Calculated properties

According to r²SCAN, MoW6V3 (space group P-1, #2) has a V-3d N(EF) per eV per V atom of 0.59, a W-5d N(EF) per eV per W atom of 0.25 and a Mo-4d N(EF) per eV per Mo atom of 0.30.
According to r2SCAN+rVV10, ZnLa5Se4 (space group I4/m, #87) has a La-5d N(EF) per eV per La atom of 0.66, a La-4f N(EF) per eV per La atom of 0.12, a Zn-3d N(EF) per eV per Zn atom of 0.010 and a Se-4p N(EF) per eV per Se atom of 0.066.